DFT results

When CuLi₂As (F4̄3m) is calculated with r2SCAN, of the electrons alone, at long wavelengths, the index of refraction is 3.630 and the birefringence Δn is 0.000. We ran r2SCAN, of the electrons alone, at long wavelengths on SnHgLi₂Se₄ (I4̄2m) and found that its index of refraction is 2.535 and its birefringence Δn is 0.205. We ran r2SCAN, of the electrons alone, at long wavelengths on LuAlF6 (P42/mcm) and found that its index of refraction is 1.519 and its birefringence Δn is 0.002. When SrRb₂Sb₂O₇ (I4/mmm) is calculated with r2SCAN, of the electrons alone, at long wavelengths, the index of refraction is 1.920 and the birefringence Δn is 0.093.